zinc-blende LiI (F-43m) was studied in r2SCAN, where its calculated electronic band gap equals 5.07 eV. When LiI (Fm-3m) is measured, the band gap is 6.0 eV.
Within PBEsol+D3, BaGeF4 (#38) is found to have a calculated electronic band gap of 3.86 eV.
Within HISS+SOC, ordered In0.25Ga0.625Al0.125P (#156) is found to have a calculated electronic band gap of 1.84 eV.
RbLi2F3 (I4/mmm) was studied in HSE06, where its calculated minimum direct energy gap equals 9.663 eV.
Within r2SCAN, TaAu (#123) is found to have a ρ0λ within the basal plane of 6.400 10⁻¹⁶ Ω m² and a ρλ product along [001] of 14.73 10⁻¹⁶ Ω m².
Zr2As (P4/nmm) was studied in LDA, where its formation energy equals -1.00 eV per atom.
Hf5Mo (#65) (lattice parameters set to Ta5Mo values) was studied in WC, where its density of states N(E) averaged over approximately EF ± 0.2 eV equals 1.143 states/eV per atom.
Within PBEsol, aluminum monoxycarbide (#166) ((11-20)-plane biaxial strain: +2%) is found to have a lowest optical phonon frequency at Γ (imaginary shown as negative) of 138.9 1/cm.
BeCd3S4 (#215) ((001)-plane biaxial strain: +1%, cell clamped out of plane) was studied in MACE-MPA-0+D3(BJ) (machine-learned potential), where its strain energy per atom equals 1.798 meV per atom and its mean biaxial stress (tension positive) equals 1.297 GPa.
Cs2SrMgI2Br4 (I4/mmm) was studied in MACE-MPA-0+D3(BJ) (machine-learned potential), where its lowest optical phonon frequency at Γ (imaginary shown as negative) equals -28.65 1/cm.
MnHgCl2 (#12) was studied in PBEsol+SOC, where its largest atomic spin magnetic moment equals 4.356 μ_B and its largest magnitude of the atomic orbital moment μL equals 0.004 μ_B.
Within HSE06+BSE, HfZrO4 (Pmmn) (+2.25% shear strain between [010] and [100]) is found to have a refractive index at 589 nm including excitonic effects of 2.306.
Within r2SCAN, NiV (#221) is found to have a net magnetization of 1.21 μB per atom.
Within HSE12, BaCaNiSbO6 (#216) (remark: doubtful: the cell and its end members may not have kept one structure) is found to have a ΔE_mix vs. Fm-3m Ba2NiSbO6 and Fm-3m Ca2NiSbO6 of 20.69 meV per atom.
YCuInGa4 (#123) was studied in AM05+SOC (remark: doubtful: it includes the strain energy of another functional's geometry), where its formation energy equals -0.33 eV per atom.
Within TPSSh, TiSiC2 (#115) (under an applied pressure of 10 GPa) is found to have a calculated minimum direct energy gap of 1.204 eV.
Within HSE06, CaTl2Te4 (#66) is found to have a calculated electronic band gap of 0.50 eV.
Within HSE06+D3(BJ), Ge3Ga3Sb3Se2S (#157) is found to have a calculated electronic band gap of 0.57 eV.
Within HSE06, Ag2ZnGa2 (#164) is found to have a density of states N(E) averaged over approximately EF ± 0.2 eV of 0.191 states/eV per atom.
Ga6AlSb7 (I-4m2) was studied in PBEsol, where its mean atomic volume equals 28.6 Å³/atom.
ordered Ga0.25Al0.75Sb0.25As0.75 (#25) was studied in r2SCAN+D4 (remark: doubtful), where its low-frequency dielectric constant equals 11.4.
Rb2NbF4 (#69) was studied in PBEsol (remark: doubtful: it relaxed to a cell whose proportions differ from the given one's by over 8%), where its formation energy equals -2.25 eV per atom.
Within LDA, ordered Sn0.5Ge0.5Se0.5Te0.5 (#31) is found to have a mean atomic volume of 25.8 Å³/atom.
ReNiPdSe6 (#149) was studied in r2SCAN+rVV10, where its lowest optical phonon frequency at Γ (imaginary shown as negative) equals -70.88 1/cm.
SrPtO3 (#182) was studied in SevenNet-0 (machine-learned potential), where its mean atomic volume equals 16.0 Å³/atom.
Ta2AgGa5 (P4/mmm) was studied in PBEsol, where its lowest optical phonon frequency at Γ (imaginary shown as negative) equals -44.07 1/cm.
Within HSE06, CaMg2Al2 (I4/mmm) is found to have a density of states N(E) averaged over approximately EF ± 0.2 eV of 0.372 states/eV per atom.
YTiNi4Ga2 (#187) (lattice parameters set to YScNi4Ga2 values) was studied in r2SCAN+rVV10, where its calculated electronic band gap equals 0.00 eV.
ordered Cs0.5RbK0.5S (#115) (uniaxially strained by +1.2% along [100]) was studied in PBEsol, where its mean atomic volume equals 38.0 Å³/atom.
Within PBEsol, ordered AlP0.5As0.375Sb0.125 (#156) (-2.25% strain along the [11-20] axis, no transverse cell relaxation) is found to have a lowest optical phonon frequency at Γ (imaginary shown as negative) of 32.00 1/cm.
Within Stillinger-Weber (force field), ordered HgSe0.8Te0.2 (#160) (uniaxially strained by +1.2% along [0001]) is found to have a mean atomic volume of 29.3 Å³/atom.
NbNi5 (F-43m) (at 6 GPa) was studied in r2SCAN+rVV10, where its mean atomic volume equals 11.2 Å³/atom.